Computed values

compound	symmetry	case	functional	remark	result	observed
NiPd3	Pm-3m	(111) surface	r2SCAN meta-GGA	-	adsorption energy of whole H2O in r2SCAN -0.56 eV	-
Ga$_{2}$GeMgN$_{4}$	I-42m	cobalt at an interstitial site	the study of a defect (r²SCAN, against HSE06's band edges)	-	defect's formation energy in mid-gap, under the growth that favours it 4.19 eV; interstitial's formation energy in mid-gap, from its element 4.01 eV	-
AgHgMg	I4mm	-	r2SCAN meta-GGA	-	formation energy -0.2 eV per atom	-
Ge$_{2}$Mg$_{2}$Rh (010) surface	C2/m	-	r2SCAN meta-GGA	-	surface energy 1.1 J/m²	-
LaTe3	Cmcm	-	rev-vdW-DF2	-	density 6.74 g/cm³; energy above competing phases -10 meV/atom; states at Fermi level 0.24 per eV per atom	density 6.88 g/cm³ (orthorhombic (pseudotetragonal))
IrO$_{6}$Sr$_{3}$	P2$_{1}$/c	-	r²SCAN+rVV10	-	shear modulus 49 GPa; Young's modulus 129 GPa	-
Ce$_{2}$Pd$_{9}$Sb$_{3}$	Cmcm	-	r2SCAN meta-GGA	-	largest atomic moment 0.96 μB; magnetisation 0.00 T; size of the spin polarisation at Fermi level 0.00 %; lead of parallel spins over the best other order -5 meV per magnetic atom	-
Cd$_{2}$CuGaSe$_{4}$	I-42m	-	r2SCAN meta-GGA	-	energy of the cheapest swap of two unlike atoms 0.12 eV	-
Sb$_{3}$Ti$_{4}$	I-43d	-	r2SCAN meta-GGA	-	magnetic moment 0.0 μB per atom	-
C$_{3}$Ga$_{2}$Hf$_{5}$	R-3m	-	r2SCAN meta-GGA	-	density 11.46 g/cm³; energy above competing phases 9 meV/atom; cohesive energy 6.99 eV/atom; states at Fermi level 0.23 per eV per atom	-
La$_{3}$O$_{14}$Ti$_{4}$Y	R-3m	-	G0W0@r²SCAN	-	least direct gap by G0W0 from r2SCAN 4.74 eV; excess of the least direct gap over the band gap by G0W0 from r2SCAN 0.00 eV	-
BaLaCuS3	Pnma	-	r²SCAN+rVV10	-	magnetic moment 0.0 μB per atom	-
BaO$_{9}$Si$_{3}$V	Cc	-	r²SCAN+U	the magnetic order is undecided	magnetic moment 0.1 μB per atom	-
HfIr$_{7}$N$_{16}$ (010) surface	P1	-	r2SCAN meta-GGA	-	surface energy 1.4 J/m²	-
ClI$_{2}$La$_{2}$	R-3m	-	r²SCAN+rVV10	-	shear modulus 10 GPa; Young's modulus 27 GPa	-
In2SbAs	P-4m2	-	r²SCAN+rVV10	-	formation energy -0.3 eV per atom	-